{"compound": "α-cristobalite SiO2(101) slab bearing 4.9 single silanols (≡Si-OH) per square nanometer of surface", "system": "band of the antisymmetric C-H stretch of CH3 bonded to C (12 modes per cell) at the reacting site after the step O-H* + Hf(OiPr)4 → O-Hf(OiPr)3* + iPrOH, 1.6 nm² cell", "method": "DFT (PBEsol)", "remark": "not checked against measurements; another conformer than in r2SCAN+rVV10; the product may have lower forms", "IR intensity per cell with the field normal to the surface [km/mol]": 49}
{"compound": "Si(111) with 100% of its topmost atoms present as Si–H (one H each)", "system": "band of the twist of CH2 bonded to C and N (3 modes per cell) at the reacting site after the step Si-H* + Hf(NEtMe)4 → Si-Hf(NEtMe)3* + HNEtMe, 1.2 nm² cell", "method": "DFT (PBEsol)", "remark": "not checked against measurements; the product may have lower forms", "IR intensity per cell with the field normal to the surface [km/mol]": 1.0}